Simulation summary

| compound | symmetry | theory | result |
|---|---|---|---|
| Mo4IrPt3 | Amm2 | PBEsol | electronic density of states near the Fermi level (within about 0.2 eV) 0.599 states/eV per atom; Hill shear modulus 177.8 GPa; modulus of elasticity (Hill average) 448.7 GPa; Poisson's ratio (Voigt–Reuss–Hill average) 0.262; polycrystalline P-wave velocity 5.812 km/s; transverse wave speed c<sub>T</sub> in a polycrystalline solid 3.301 km/s |
| monoclinic Ge<sub>2</sub>Si<sub>2</sub>TaW | Cm | r²SCAN | mass density 10.63 g/cm3; mean nearest-neighbour distance 2.650 Å; unit cell dimension a 8.766 Å; b lattice parameter 3.297 Å; c lattice constant 6.605 Å; interaxial angle β in the conventional cell 112.0 deg |